Task: estimate the PBEsol + Landauer transport result for Co at the Σ17 (410)[001] symmetric tilt grain boundary in fcc Cu (substituting for Cu, 3.79 solute atoms per nm²) (remark: the same calculation in r2SCAN missed its lab check on pure metals' clean boundaries; the functionals differ widely on the added resistance; what a magnetic solute adds depends strongly on the functional; may not be converged).
Answer: specific resistance of one spin channel alone (spin up) 0.301 fΩ m² and specific resistance of one spin channel alone (spin down) 1.57 fΩ m²

Task: estimate the transition-state theory with Eckart tunneling on CCSD(T)//ωB97X-D3(BJ) result for the gas-phase ligand exchange Al(CH3)2Cl + TiCl4 → Al(CH3)Cl2 + Ti(CH3)Cl3 (remark: not checked against measurements; part of the path wasn't followed, so the barrier may be higher; overstated, as the saddle lies below the reactants; its basis overbinds saddles with such heavy atoms, so the barrier is probably too low).
Answer: log10 of the rate constant in cm³ molecule⁻¹ s⁻¹ (100 °C, high-pressure limit) -15.4, log10 of the rate constant in cm³ molecule⁻¹ s⁻¹ (200 °C, high-pressure limit) -15.3, log10 of the rate constant in cm³ molecule⁻¹ s⁻¹ (300 °C, high-pressure limit) -15.1 and log10 of the rate constant in cm³ molecule⁻¹ s⁻¹ (400 °C, high-pressure limit) -15.0

Q: What does harmonic transition-state theory on optB88-vdW//rev-vdW-DF2 give for the reaction Rh(MeCp)(chd)* → Rh(cyclo[CH2CHCHCHCHCH])(MeCp)* + H* on Rh(111) precovered with 10.2 H per nm² (1.57 nm² cell, chd: 1,3-cyclohexadiene) (remark: the same calculation in rev-vdW-DF2 missed its lab check on clean surfaces' barriers; any barrier to entering the layer is left out; may be too fast, as any rise to the separated fragments isn't counted)?
A: The log10 of the reaction probability per collision from the gas (300 °C, if the layer doesn't block it) is -0.1.

Q: What does DFT (LDA) give for polar o-Hf₀.₅Zr₀.₅O₂ co-doped on the cation sublattice with La (12.5%) and Mo (6.25%) (stress-free, one quasi-random Hf13Zr13La4Mo2O64 cell, single domain, axis 1 the long one and 3 along the polarization as counted from fluorite) (remark: not checked against measurements; uncertain, as one strain is very soft)?
A: The piezoelectric constant d33 is -6.9 pm/V, the piezoelectric constant d31 is 0.8 pm/V, the piezoelectric constant d32 is 2.5 pm/V, the piezoelectric constant d15 is 1.5 pm/V and the piezoelectric constant d24 is 23.4 pm/V.